DFT-r2SCAN gives a (100) slab of In3PAsSb in #44 (4.4 Å film) a theoretical band-gap energy of 1.27 eV.